Computed values

A Ru atom (bonded to 4 O, and to 2 Al and 2 Ru of the surface) of intact adsorbed RuO4 on bare RuAl (110) substrate (areal coverage of 1.00 per square nanometer) was studied in PBEsol ΔSCF on r2SCAN+rVV10 geometries (remark: its lab check passed, but had no case like this; partly dissociated, with a bond stretched by over 18%; at best metastable, as a reacted form is lower; less sure for a transition metal in a compound), where its Ru 3d5/2 core-level shift with respect to the substrate line equals 0.86 eV.